DFT results

| formula | theory | remark | result |
|---|---|---|---|
| AlAs (110) [F-43m] on Na2HgO2 (110) [I4/mmm] | r²SCAN+rVV10 | - | work of separation 1.22 J/m²; shortest distance across 1.75 Å; interface dipole 2.80 eV |
| a-ZrO2 with a crystalline Mo3TaN4 metal gate, interfacial oxygen 7 nm⁻² | r²SCAN with HSE06 band edges | a learned potential made the glass; doubtful | hole barrier 2.905 eV |
| YSb (100) [Fm-3m] deposited on TmN (100) [Fm-3m] | r²SCAN+rVV10 with HSE06 band edges | this method failed a lab check: a barrier's change between two metals on one substrate; 4f levels left out | electron barrier 0.24 eV; hole barrier 0.69 eV |
| GaN (0001)/V2AlC interface | r²SCAN with HSE06 band edges | this method failed its lab check | electron barrier -0.25 eV; hole barrier 3.41 eV |
| 6H-SiC (0001)/Cr3Si interface | DFT-r2SCAN | - | interface energy 2.73 J/m² |
| 6H-SiC (000-1)/YRh interface | DFT-r2SCAN | - | interface energy 0.97 J/m² |
| a-Ti0.7Al0.3O1.85/Si3Ge stack | dielectric-dependent PBE0 | a learned potential made the glass; this method failed its lab check | calculated insulator gap 5.291 eV |
| interface of Hg0.625Zn0.375S0.875Te0.125 with Zn0.25Mg0.75S0.875Se0.125, strained to GaAs (001) | HSE06 with spin–orbit coupling | - | electron barrier from the first layer into the second 1.695 eV; hole barrier from the first layer into the second 1.385 eV; calculated first layer's gap 0.757 eV; calculated second layer's gap 3.837 eV |
| a-ZrO2 with a largely disordered AlIr metal gate, interfacial oxygen 2 nm⁻² | DFT-r2SCAN | a learned potential made the glass; this method failed its lab check | effective work function 4.355 eV |
| a-Be2Ta2O7/4H-SiC stack | r²SCAN with hybrid band edges | a learned potential made the glass; this method failed a lab check: barrier for electrons | electron barrier 0.335 eV |
| Pt2Si on CdTe(110) | DFT-r2SCAN | - | interface energy 1.05 J/m² |
| NbSi2 (0001) [P6222] deposited on SrCuAs (0001) [P63/mmc] | r²SCAN+rVV10 with HSE06 band edges | this method failed a lab check: a barrier's change between two metals on one substrate | electron barrier 0.79 eV; hole barrier -0.26 eV |